{"compound": "α-cristobalite SiO2(101) with 4.9 single silanols per nm²", "system": "O atom (in C8H21HfN2O2; bonded to H and C; accepting 2 H bonds from O, donating an H bond to O) of the adsorbed product of the step O-Hf(NEtMe)3* + glycol → O-Hf(NEtMe)2(OCH2CH2OH)* + HNEtMe (earlier: Hf(NEtMe)4 binds at O-H and loses NEtMe as HNEtMe), coverage 0.61 per nm²", "method": "r2SCAN+rVV10", "remark": "the product may have lower forms", "bond length O-H [Å]": 0.98, "bond length O-C [Å]": 1.44, "shortest hydrogen-bond length from H to its acceptor (accepted from O) [Å]": 1.74, "hydrogen-bond length from H to its acceptor (donated to O) [Å]": 1.84, "height above the adsorbate-free surface's top heavy atom [Å]": 1.1}
{"compound": "am-Al2O3 with a surface F concentration of 7.2 at./nm²", "system": "surface O atom (bonded to H and 2 Al; donating an H bond to F; 2.0 Å below the adsorbate-free surface's top heavy atom) beside reacted HF (split into F (on Al) and H (on O)), coverage 0.90 per nm²", "method": "r2SCAN+rVV10", "remark": "one small patch, and a learned potential made the glass; the surface is metastable, as it has a lower form; other products may be lower", "bond length O-H [Å]": 0.98, "bond length O-Al [Å]": 1.84, "hydrogen-bond length from H to its acceptor (donated to F) [Å]": 1.67}
{"compound": "hydroxylated (-111) surface of monoclinic HfO2 with 2.3 terminal and 2.3 bridging OH groups per nm²", "system": "O atom (bonded to H and C; donating an H bond to O) of intact adsorbed HCOOH, coverage 0.76 per nm²", "method": "r2SCAN+rVV10", "remark": "at best metastable, as a reacted form is lower", "bond length O-H [Å]": 1.02, "bond length O-C [Å]": 1.29, "hydrogen-bond length from H to its acceptor (donated to O) [Å]": 1.61, "height above the adsorbate-free surface's top heavy atom [Å]": 1.2}
{"compound": "amorphous InGaZnO4 with 6.9 OH groups/nm²", "system": "surface O atom (bonded to H and Ga, and to Si of the adsorbate; donating an H bond to O; 0.3 Å above the adsorbate-free surface's top heavy atom) beside intact adsorbed SiMe3Cl, coverage 0.86 per nm²", "method": "r2SCAN+rVV10", "remark": "one small patch, and a learned potential made the glass; the surface is metastable, as it has a lower form; partly dissociated, with a bond stretched by over 18%; at best metastable, as a reacted form is lower", "bond length O-H [Å]": 1.00, "bond length O-Ga [Å]": 1.86, "bond length O-Si (to the adsorbate) [Å]": 1.86, "hydrogen-bond length from H to its acceptor (donated to O) [Å]": 1.65}